DFT results

| formula | symmetry | case | method | result |
|---|---|---|---|---|
| 4H-SiC | - | sulfur-phosphorus pair (SC–PSi), 4H polytype, charge +1, Cs symmetry, atom: the defect's P, with 3 C and 3 Si as neighbours | r²SCAN | on-site force constant (stiffest axis, with all other atoms held) 32.4 eV/Å²; on-site force constant (middle axis, with all other atoms held) 31.9 eV/Å²; on-site force constant (softest axis, with all other atoms held) 15.3 eV/Å² |
| HfO2 | Pca21 | Ti on Hf's site next to interstitial H, charge +1, C1 symmetry, atom: the defect's H, with 1 O, 1 Ti and 1 Hf as neighbours | r²SCAN | on-site force constant (stiffest axis, with all other atoms held) 42.2 eV/Å²; on-site force constant (middle axis, with all other atoms held) 3.41 eV/Å²; on-site force constant (softest axis, with all other atoms held) 2.51 eV/Å²; harmonic zero-point energy with H less that with D 91 meV |